Simulation summary

Compound, Symmetry, Theory, Remark, Atomic volume [Å³/atom]
tetragonal Ta3RhPt2, P4/mmm, MS0, -, 16
orthorhombic Ta4Ru3RhGa2Al2, Imm2, PBEsol, doubtful: it relaxed to a cell whose proportions differ from the given one's by over 8%, 15
monoclinic La4SeS3O4, Cm, SevenNet-l3i5 (machine-learned potential), -, 20
rhombohedral ordered IrBiTe0.25S0.75, R3, HSE06, -, 20
CaY2Pd, P4/mmm, r²SCAN, -, 30
orthorhombic Ba2Sr2O3, Cmm2, MACE-MPA-0 (machine-learned potential), -, 30
monoclinic Ti8AlSb2, C2/m, PET-MAD-S 1.6 (machine-learned potential), -, 18
triclinic Ta8Ag3Au, P1, EAM (force field), doubtful: it relaxed to a cell whose proportions differ from the given one's by over 8%, 18
tetragonal ordered Hg0.5Mg0.5S0.75Te0.25, P4mm, PET-OMat-S (machine-learned potential), -, 23
Zr4Ti2Ni9, Cm, PBEsol, -, 14
hexagonal YGaO3, P63cm, PBEsol, -, 12
orthorhombic Li2TlCl3, Immm, r²SCAN+SOC, -, 22